Simulation summary

| Formula | Symmetry | Case | Theory | Average bond length from Cs to its 9 closest atoms [Å] | Average bond length from K to its 9 closest atoms [Å] |
|---|---|---|---|---|---|
| CsKPtC2 | P2/m | 1 + 1 superlattice | r2SCAN meta-GGA | 3.430 | 3.440 |